Simulation summary

| Formula | Symmetry | Method | Remark | Formation energy referenced to the P4mm phases of BaTeSe₂ and BaTeS₂ [meV atom⁻¹] |
|---|---|---|---|---|
| Ba₂Te₂Se₃S | Amm2, orthorhombic | LDA | doubtful: it includes the strain energy of another functional's geometry | 6.861 |